DFT results

Calculations on orthorhombic UMgAl$_{3}$ (Cmmm) with r²SCAN yield a volume per atom of 20 A^3/atom.
With r2SCAN+rVV10, we obtain for tetragonal CuScTe$_{2}$ (I$\bar{4}$2d) an enthalpy of formation of -0.7 eV atom⁻¹.